* Pca2_1 Hf0.5Zr0.5O2(111) ferroelectric capacitor with Ir(111) electrodes under short-circuit boundary conditions, 10-cation-plane slab with ordered cations, fcc Ir epitaxially strained to the slab, atomically abrupt contacts, no domain walls, zero of polarization at cubic fluorite: r2SCAN+rVV10 (remark: not checked against measurements) second in-plane principal strain ε2 of the electrode lattice-matched to the film (tension positive) -0.8 %, maximum in-plane principal strain applied to the electrode to match the film (positive for tension) 1.8 %